Calculated properties

r²SCAN predicts that NiHfB(112) surface [Pnma] (NSP calculation) has an E_surf of 2.46 J m-2.

r2SCAN+rVV10 gives Sn₁₅AlCd₇MoMg₈As₃₂(101) surface [P4̄] an E_surf of 0.74 J m-2.